First-principles data

formula; functional; remark; 0 K bond dissociation energy [eV]
removal of one oxygen atom from an isolated TaOI molecule to leave TaI; r2SCAN-D4//ωB97X-D3(BJ); "not checked against measurements; a ground state's spin is unsure"; 8.42
gas-phase dissociation AlH2(OSiMe3) → AlH(OSiMe3) + H; B2GP-PLYP-D3(BJ)//ωB97X-D3(BJ); not checked against measurements; 3.49
gas-phase dissociation GaMe3(NMe3) → GaMe3 + NMe3; ωB97M-V//ωB97X-D3(BJ); not checked against measurements; 0.88
reaction GeH3(NH2)(g) → GeH3(g) + NH2(g); B2GP-PLYP-D3(BJ)//ωB97X-D3(BJ); not checked against measurements; 3.54
removal of one fluorine atom from an isolated TeF3 molecule to leave TeF2; B2GP-PLYP-D3(BJ)//ωB97X-D3(BJ); not checked against measurements; 3.23
the gas-phase dissociation SbCl → Sb + Cl; CCSD(T)//ωB97X-D3(BJ); not checked against measurements; 2.98
gas-phase dissociation MgEt(OH) → Mg(OH) + C2H5; PBE0-D3(BJ)//ωB97X-D3(BJ); not checked against measurements; 2.25
reaction TiCl3(NH3)(g) → TiCl3(g) + NH3(g); B2GP-PLYP-D3(BJ)//ωB97X-D3(BJ); not checked against measurements; 1.28
removal of one hydrogen atom from an isolated GeH(OH)2 molecule to leave Ge(OH)2; PBE0-D3(BJ)//ωB97X-D3(BJ); not checked against measurements; 1.10
the gas-phase dissociation SnCl2(OtBu) → SnCl2 + OtBu; B2GP-PLYP-D3(BJ)//ωB97X-D3(BJ); not checked against measurements; 1.46
gas-phase dissociation MgH(NMe2) → MgH + NMe2; r2SCAN-D4//ωB97X-D3(BJ); not checked against measurements; 2.62
removal of one oxygen atom from an isolated CrO2H2 molecule to leave Cr(O)H2; CCSD(T)//ωB97X-D3(BJ); "not checked against measurements; some of this molecule's thresholds have a large triples correction; spin-contaminated"; 5.37